Compound, Space group, Case, Method, Remark, Magnetization M [Bohr magnetons per atom], experiment
Ru5CoNi2, I4/mmm, at 4 GPa, optB88-vdW, -, 0.2, -
Co3Pd5, P4/mmm, "+3% biaxial strain in the (001) plane, other dimensions held", TM, -, 0.9, -
Nb2CoIrNi8, P-4m2, -, r2SCAN, -, 0.3, -
Co3Pt5, Pmm2, on the lattice of Co3Ni5, r2SCAN, -, 0.9, -
Fe3IrN, Pm-3m, -, r2SCAN-L, -, 1.8, -
MnPd8, I4/mmm, "-1.5% biaxial strain in the (110) plane, other dimensions held", PBEsol, -, 0.6, -
Ba2CoAuN2, Pmmm, on the lattice of Ba2CoCuN2, HSE06, -, 0.0, -
TaMnCo6, P4/mmm, on the lattice of TaMnRh6, PBEsol, -, 1.4, -
RhCo7, P-6m2, -2.4% biaxial strain in the (11-20) plane, r2SCAN, -, 1.7, -
Cr2Ir2Co2GaSi, P-4m2, -, PBEsol, -, 0.9, -
Ni3Fe, Pmmn, -1% biaxial strain in the (001) plane, r2SCAN, -, 1.3, "unstrained Ni3Fe (Cu3Au type, Pm-3m): saturation moment per atom 1.2 μB (ordered, approximate)"
Fe3GaC2, P6_3/mmc, -, HISS, -, 1.1, -
Co2O, Pnnm, -, r2SCAN+SOC, -, 1.4, -
Fe3Co, Immm, "+4.5% biaxial strain in the (010) plane, other dimensions held", r2SCAN, -, 2.6, unstrained Fe3Co (phase not stated): saturation moment per atom 2.5 μB (approximate peak value of Fe-Co alloys near this composition)
Fe5GaAl2, I4/mmm, -, TM, -, 0.5, -
CoRu2Ni2, I4mm, -, r2SCAN, doubtful, 0.6, -